Formula	System	Theory	Remark	Quadrupole coupling C_Q of ¹⁷O [MHz]
low-density a-InGaZnO4 (ρ = 5.53 g/cm³)	O atom (bonded to 2 In and 1 Ga at 1.87 to 2.10 Å), sample 4, generated by quenching, no defect introduced	r2SCAN with semicore states	such values missed their lab check; a learned potential made the glass	5.36